{"compound": "Cs2PtC2", "space_group": "P-3m1", "system": "holes", "method": "r2SCAN with spin–orbit coupling", "remark": "The undoped crystal's own electrons and holes change the coefficient by 10 μV/K or more up to 10¹⁸ per cm³ at 900 K, and the second set's often at heavier doping and lower temperature too. Those values hang on the gap, and on giving electrons and holes the same relaxation time. r2SCAN usually makes a gap too narrow. HSE06 gives these bands a gap of 1.53 eV", "thermopower at 900 K for a doping level of 1e+18 cm⁻³ [μV K⁻¹]": 489, "thermopower at 900 K for a doping level of 1e+19 cm⁻³ [μV K⁻¹]": 529, "thermopower at 900 K for a doping level of 1e+20 cm⁻³ [μV K⁻¹]": 333, "thermopower at 900 K for a doping level of 1e+21 cm⁻³ [μV K⁻¹]": 127}
{"compound": "CuAlTeSe", "space_group": "Cc, No. 9", "method": "HSE06", "optical permittivity ε_opt": 7.13, "refractive index (RI)": 2.67, "Δn": 0.008, "reflectance in the transparent region below the gap": 0.207, "clamped-ion polarisability [Å³ per formula unit]": 15.6}
{"compound": "Mg2Ge3O8", "space_group": "C2/m, No. 12", "method": "r2SCAN", "per-axis rms displacement of Mg atoms from equilibrium at 298 K [Å]": 0.075, "per-axis rms displacement of Ge atoms from equilibrium at 298 K [Å]": 0.059, "per-axis rms displacement of O atoms from equilibrium at 298 K [Å]": 0.069}
{"compound": "Ba6SeS5", "space_group": "C2/m", "method": "r2SCAN+rVV10", "phonon cutoff frequency [cm⁻¹]": 250, "highest Γ-point LO phonon wavenumber [cm⁻¹]": 250, "phonon band center [cm⁻¹]": 127, "Debye temperature from the first moment of the phonon density of states [K]": 244, "max. phononic bandgap width [cm⁻¹]": 19, "energy of zero-point lattice vibrations [meV per atom]": 23.6}
{"compound": "SrAg2GeSe2S2", "space_group": "C2, No. 5", "system": "conduction electrons", "method": "HSE06 with spin–orbit coupling", "thermopower at 900 K for a doping level of 1e+18 cm⁻³ [μV K⁻¹]": -519, "thermopower at 900 K for a doping level of 1e+19 cm⁻³ [μV K⁻¹]": -328, "thermopower at 900 K for a doping level of 1e+20 cm⁻³ [μV K⁻¹]": -171, "thermopower at 900 K for a doping level of 1e+21 cm⁻³ [μV K⁻¹]": -82}
{"compound": "CaNiF6", "space_group": "R-3, No. 148", "system": "conduction electrons", "method": "r2SCAN+U with spin–orbit coupling", "remark": "The electrons are so heavy that they may hop rather than move in bands, which the calculation assumes", "thermopower at room temperature for a doping level of 1e+18 cm⁻³ [μV K⁻¹]": -824, "thermopower at room temperature for a doping level of 1e+19 cm⁻³ [μV K⁻¹]": -625, "thermopower at room temperature for a doping level of 1e+20 cm⁻³ [μV K⁻¹]": -427, "thermopower at room temperature for a doping level of 1e+21 cm⁻³ [μV K⁻¹]": -232}
{"compound": "Ba3HfTi2O9", "space_group": "P-3m1, No. 164", "system": "conduction electrons", "method": "r2SCAN with spin–orbit coupling", "thermopower at room temperature for a doping level of 1e+18 cm⁻³ [μV K⁻¹]": -616, "thermopower at room temperature for a doping level of 1e+19 cm⁻³ [μV K⁻¹]": -419, "thermopower at room temperature for a doping level of 1e+20 cm⁻³ [μV K⁻¹]": -233, "thermopower at room temperature for a doping level of 1e+21 cm⁻³ [μV K⁻¹]": -91}
{"compound": "ScVO3", "space_group": "R-3, No. 148", "method": "r2SCAN+U", "per-axis rms displacement of Sc atoms from equilibrium at 298 K [Å]": 0.064, "per-axis rms displacement of V atoms from equilibrium at 298 K [Å]": 0.060, "per-axis rms displacement of O atoms from equilibrium at 298 K [Å]": 0.073}
{"compound": "InAlCrF6", "space_group": "C2, No. 5", "method": "r2SCAN+U and HSE06", "remark": "signs depend on the cell's orientation", "piezoelectric constant d14 [pC/N]": 2.3, "piezoelectric constant d16 [pC/N]": 11.0, "piezoelectric constant d21 [pC/N]": 5.2, "piezoelectric constant d22 [pC/N]": -3.0, "piezoelectric constant d23 [pC/N]": 5.2, "piezoelectric constant d25 [pC/N]": 0.0}
{"compound": "half-Heusler titanium cobalt antimonide", "space_group": "F-43m, No. 216", "system": "at a temperature of 300 K", "method": "r2SCAN", "cubic anharmonicity of the forces at classical thermal amplitudes as a percentage of the harmonic term": 13, "% of heat-carrying phonon scattering from 4ph processes": 3, "percentage contribution of tunneling to thermal conductivity": 0.00}
{"compound": "Ca2Mg2GeSi", "space_group": "P4mm", "method": "HSE06 with spin–orbit coupling", "intrinsic conductivity per unit relaxation time (σ/τ) at room temperature [×10¹⁸ per Ω m s]": 0.00080, "intrinsic conductivity per unit relaxation time (σ/τ) at T = 600 K [×10¹⁸ per Ω m s]": 0.18, "intrinsic conductivity per unit relaxation time (σ/τ) at T = 900 K [×10¹⁸ per Ω m s]": 1.4}
{"compound": "BaCuO2(O2)", "space_group": "P-1, No. 2", "method": "r2SCAN and HSE06", "frequency ω of the strongest infrared-active mode [cm⁻¹]": 670, "intensity of the strongest infrared line [km/mol]": 557, "sum of IR intensities [km/mol]": 1797, "highest polar LO phonon frequency [cm⁻¹]": 1157}
{"compound": "actinium chloride", "space_group": "P63/m, No. 176", "system": "at a temperature of 300 K", "method": "r2SCAN+rVV10", "lattice contribution to the thermal conductivity [W/(m K)]": 2.7, "κL (isotopically pure) [W/(m K)]": 2.7, "lattice thermal conductivity of a polycrystal with 100 nm grains [W/(m K)]": 1.8, "lattice thermal diffusivity αL [mm²/s]": 1.9, "volumetric heat capacity at constant volume [MJ/(m³ K)]": 1.38, "specific-heat-weighted anharmonic phonon linewidth in percent of frequency": 2.0}
{"compound": "ordered InSe0.75S0.25", "space_group": "P63mc, No. 186", "method": "r2SCAN with spin–orbit coupling", "remark": "The undoped crystal's own electrons and holes change the coefficient by 10 μV/K or more up to 10¹⁸ per cm³ at 900 K, and the second set's often at heavier doping and lower temperature too. Those values hang on the gap, and on giving electrons and holes the same relaxation time. r2SCAN usually makes a gap too narrow. HSE06 gives these bands a gap of 1.25 eV", "intrinsic carrier conc. (T = 600 K) [cm^-3]": 2e+15, "intrinsic carrier conc. (T = 900 K) [cm^-3]": 7.6e+16}
{"compound": "magnesium metavanadate", "space_group": "C2/c, No. 15", "system": "hole carriers", "method": "r2SCAN with spin–orbit coupling", "thermopower at 600 K for a doping level of 1e+18 cm⁻³ [μV K⁻¹]": 762, "thermopower at 600 K for a doping level of 1e+19 cm⁻³ [μV K⁻¹]": 563, "thermopower at 600 K for a doping level of 1e+20 cm⁻³ [μV K⁻¹]": 366, "thermopower at 600 K for a doping level of 1e+21 cm⁻³ [μV K⁻¹]": 178}
{"compound": "ordered Zr0.5Ti0.5F3", "space_group": "R-3m, No. 166", "method": "r2SCAN+U", "average on-site force constant of Zr [N/m]": 465, "average on-site force constant of Ti [N/m]": 220, "average on-site force constant of F [N/m]": 113}